First-principles data

hexagonal Hf [P6_3/mmc], Ir diffusing by the vacancy mechanism, Hf-site substitutional–vacancy pair, vacancy also on the Hf site; r2SCAN meta-GGA; μ(Ir) in the lowest-energy state 0 μ_B; relaxation volume in the lowest-energy state -16.3 Å³; minimum Ir-Hf distance in the ground state 2.65 Å
Ti [P63/mmc], Ir migration by the vacancy mechanism, on Ti's site, paired with a vacancy of Ti; r2SCAN meta-GGA; μ(Ir) in the lowest-energy state 0 μ_B; relaxation volume in the lowest-energy state -12.9 Å³; minimum Ir-Ti distance in the ground state 2.63 Å